Calculated properties

[rev-vdW-DF2] PbSiSe₃ (R3m): unit cell dimension a = 3.663 Å
[LDA] TiSSe, Fe substituting for Ti in a sheet, 8.33% Fe (remark: doubtful): CBM depth below vacuum = 6.16 eV
[GGA-PBEsol] Hg₄Te₃S (P4̄3m): K0 = 45 GPa
[LDA] GeAs₅Te₉ (Cm), dopants far apart: calculated E_LUMO − E_HOMO = 0.000 eV, calculated largest gap near EF = 0.201 eV